DFT results

Formula & System & Method & Remark & C_Q (e²qQ/h) of ¹⁷O [MHz] \\
\hline
low-density a-InGaZnO4 model with ρ = 5.53 g·cm⁻³ & O atom (bonded to 1 Ga and 3 Zn; 3.34 Å from the defect) at an O vacancy holding one H (charge -1; as H on metal; the missing O was bonded to 3 In and 1 Ga; nearest metals Zn at 1.4 Å, In at 1.8 Å, In at 2.3 Å, Ga at 3.0 Å and Ga at 3.5 Å) & LAK on r2SCAN geometries & such values missed their lab check; a learned potential made the glass; metals trap two of the electrons, and in HSE06 such forms are almost never as stable as charge +1; includes a lasting rearrangement of the glass & 2.69 \\